{"compound": "Sr6SnPbNF", "space_group": "F-43m", "method": "r2SCAN", "formation energy [eV atom⁻¹]": -1.34}
{"compound": "Ge1 S6 Sc2 Si1", "space_group": "R3", "method": "HSE06+D3(BJ)", "frequency of the lowest Γ-point optical mode (negative values denote imaginary frequencies) [cm⁻¹]": 108.2}